Simulation summary

| compound | space group | method | remark | net moment [μB/atom] |
|---|---|---|---|---|
| BaH(BH4) | P63mc | r2SCAN meta-GGA | - | 0.00 |
| K4Li3Be3(BF4)F12 | Cc | r2SCAN+rVV10 | - | 0.00 |
| Li5Pd2 | P4/mbm | r2SCAN+rVV10 | - | 0.00 |
| MnSn2F6 | P1 | r2SCAN meta-GGA | - | 0.00 |
| LiCaVO4 | Cmcm | r2SCAN meta-GGA | - | 0.00 |
| MnSbTe2Br | P3m1 | r2SCAN+rVV10 | - | 0.00 |
| chlorosodalite (Na4Al3Si3O12Cl) | - | r2SCAN+rVV10 | - | 0.00 |
| monoclinic AlNbO4 | C2/m | optB86b-vdW | - | 0.00 |
| Nd8Ti9O24S6 | C2/m | r2SCAN meta-GGA | 4f moments left out | 0.00 |
| KF5 | I4/mmm | vdW-DF3-opt2 | - | 0.00 |
| BaPb2Sb2 | R-3m | r2SCAN+rVV10 | - | 0.00 |
| TlScTe2 | R-3m | r2SCAN+rVV10 | - | 0.00 |
| WI2F6 | C2/m | optB86b-vdW | - | 0.00 |
| CrGa4 | Im-3m | r2SCAN meta-GGA | - | 0.00 |
| ScMg2Ga2Al5 | Cmmm | r2SCAN meta-GGA | - | 0.00 |
| Hg2NbS2 | Cmc21 | r2SCAN+rVV10 | - | 0.00 |
| PtCuBe4 | R3m | r2SCAN meta-GGA | - | 0.00 |
| 2H-CdI2 | - | r2SCAN+rVV10 | - | 0.00 |
| AgAlS2 | P3m1 | r2SCAN+rVV10 | - | 0.00 |
| PbTiF6 | R-3m | r2SCAN meta-GGA | - | 0.00 |
| Rh2IrZnAl2 | P-3m1 | r2SCAN meta-GGA | - | 0.00 |
| HgPtS2 | C2/m | HSE06 hybrid DFT | - | 0.00 |
| VS | P63/mmc | r2SCAN meta-GGA | - | 0.00 |
| KIn(OH)4 | C2 | r2SCAN meta-GGA | - | 0.00 |
| CuZr2Te4 | Fd-3m | r2SCAN meta-GGA | - | 0.00 |
| AgCa2YS4 | I4/mmm | HSE06 hybrid DFT | - | 0.00 |
| Sn2SeBr2 | R-3m | HSE06+D3 | - | 0.00 |
| LuNb2AlC2 | P63/mmc | r2SCAN meta-GGA | - | 0.00 |
| Li2BaBi2S2 | R-3m | r2SCAN+rVV10 | - | 0.00 |
| Pd6SnTe2 | I4mm | r2SCAN meta-GGA | - | 0.00 |
| AgZn2GaTe4 | I-42m | r2SCAN+rVV10 | - | 0.00 |
| PdTa2S6 | C2/m | r2SCAN+rVV10 | - | 0.00 |